DFT results

* β-Si3N4 (P63/m), Pd(Si) defect: DFT (r2SCAN) nearest-neighbor Pd-N distance (charge state +2) 1.85 Å, Pd dopant offset from the lattice site at q = +2 0.26 Å, nearest-neighbor Pd-N distance (charge state +1) 1.87 Å, Pd dopant offset from the lattice site at q = +1 0.30 Å, nearest-neighbor Pd-N distance (charge state -3) 2.02 Å, Pd dopant offset from the lattice site at q = -3 0.50 Å
* Ga1 N1, Pd(i) defect: hybrid DFT (HSE06) nearest-neighbor Pd-N distance (charge state +2) 2.08 Å, nearest-neighbor Pd-N distance (charge state +1) 1.90 Å, nearest-neighbor Pd-N distance (charge state 0) 2.00 Å
* hexagonal BN, Pd(i) defect: r2SCAN+rVV10 nearest-neighbor Pd-N distance (charge state +2) 2.35 Å, nearest-neighbor Pd-N distance (charge state +1) 2.15 Å, nearest-neighbor Pd-B distance (charge state 0) 2.16 Å, nearest-neighbor Pd-B distance (charge state -2) 2.15 Å